We ran r²SCAN on HSE06 geometries on selenium replacing arsenic neighboring a gallium-site vacancy in zinc-blende gallium monoarsenide in F-43m, #216 (charge 0, spin 1, about Cs symmetry, nucleus: As with 3 Ga at 2.44 to 2.46 Å, with the most spin, mean of 2 alike) (remark: the ground state is unsure) and found that its eQV_zz/h at the ⁷⁵As nucleus is 56.3 MHz and its spin density integrated over the atom's Voronoi cell is 0.410 electrons.